DFT results

r2SCAN predicts that CuMnSe₂ (space group #111) has a site moments (Mn) of 3.99 μB and a site moments (Se) of -0.09 μB.
r2SCAN gives Ta₅CrFe₄ (space group #123) a site moments (Cr) of -0.71 μB.